[rev-vdW-DF2] clean Cu(111), ordered monolayer of the alcohol C12H26O (R-OH → RO* + ½ H2, R = dodecyl), 4.55 molecules/nm², 1 per cell (remark: this kind of calculation missed its lab check): film thickness from the topmost atom of the uncoated substrate to the topmost atom of the monolayer, ignoring hydrogen = 13.6 angstrom
[rev-vdW-DF2] bare Mo(110), ordered monolayer of the thiol C18H38S (R-SH → RS* + ½ H2, R = octadecyl), 3.58 molecules per nm², 1 per cell (remark: this kind of calculation missed its lab check): film thickness from the topmost atom of the uncoated substrate to the topmost atom of the monolayer, ignoring hydrogen = 16.9 angstrom
[rev-vdW-DF2] bare Ru(0001), ordered monolayer of the carboxylic acid C7H6O2 (R-COOH → RCOO* + ½ H2, R = phenyl), 3.17 molecules per nm², 1 per cell (remark: this kind of calculation missed its lab check): film thickness from the topmost atom of the uncoated substrate to the topmost atom of the monolayer, ignoring hydrogen = 7.0 angstrom
[rev-vdW-DF2] bare rutile TiO2(110), ordered monolayer of the phosphonic acid C12H27O3P (R-PO(OH)2 → RPO3H* + H*, R = dodecyl, H* on a surface anion), 5.23 molecules per nm², 2 per cell (remark: this kind of calculation missed its lab check; sensitive to the slab's thickness; not every molecule is bonded to the surface; protons moved, so the layer isn't quite the equation's product): film thickness from the topmost atom of the uncoated substrate to the topmost atom of the monolayer, ignoring hydrogen = 16.6 angstrom
[rev-vdW-DF2] clean W(110), ordered monolayer of the phosphonic acid C10H6F17O3P (R-PO(OH)2 → RPO3* + H2, R = 1H,1H,2H,2H-perfluorodecyl), 2.36 molecules/nm², 1 per cell (remark: this kind of calculation missed its lab check): film thickness from the topmost atom of the uncoated substrate to the topmost atom of the monolayer, ignoring hydrogen = 11.6 angstrom
[rev-vdW-DF2] bare (0001) surface of α-Al2O3, ordered monolayer of the sulfonic acid C8H18O3S (R-SO3H → RSO3* + H*, R = octyl, H* on a surface anion), 2.56 molecules/nm², 1 per cell (remark: this kind of calculation missed its lab check): film thickness from the topmost atom of the uncoated substrate to the topmost atom of the monolayer, ignoring hydrogen = 7.9 angstrom
[rev-vdW-DF2] bare (001) surface of the monoclinic polymorph of WO3, ordered monolayer of the amine C10H6F17N (R-NH2 → RNH2*, R = 1H,1H,2H,2H-perfluorodecyl), 1.84 molecules/nm², 1 per cell (remark: this kind of calculation missed its lab check): film thickness from the topmost atom of the uncoated substrate to the topmost atom of the monolayer, ignoring hydrogen = 7.4 angstrom
[rev-vdW-DF2] bare TiN(100) surface, ordered monolayer of the thiol C4H10S (R-SH → RS* + ½ H2, R = butyl), 3.2 molecules/nm², 2 per cell (remark: this kind of calculation missed its lab check): film thickness from the topmost atom of the uncoated substrate to the topmost atom of the monolayer, ignoring hydrogen = 5.0 angstrom
[rev-vdW-DF2] bare monoclinic HfO2(-111), ordered monolayer of the thiol C11H25NS (R-SH → RS* + H*, R = 11-aminoundecyl, H* on a surface anion), 2.29 molecules per nm², 1 per cell (remark: this kind of calculation missed its lab check): film thickness from the topmost atom of the uncoated substrate to the topmost atom of the monolayer, ignoring hydrogen = 7.1 angstrom